| compound | symmetry | case | functional | density of states within about 0.4 eV of the Fermi level [states/eV per atom] |
|---|---|---|---|---|
| orthorhombic Mg5Sc3 | Cmmm, #65 | lutetium substitutional on scandium (14-fold site), 1/12 substitution | GGA-PBEsol | 0.877 |
| rhombohedral SrAg3Se3 | R-3, #148 | - | mBEEF | 0.681 |
| trigonal diniobium carbide | P-3m1, #164 | strontium substitutional on niobium, 1/18 substitution | r²SCAN | 0.500 |
| Ca4Ag3Ge | R-3m | neutral Ag vacancy (next to 6 Ag and 8 Ca), 32-atom cell | r2SCAN+SOC | 0.405 |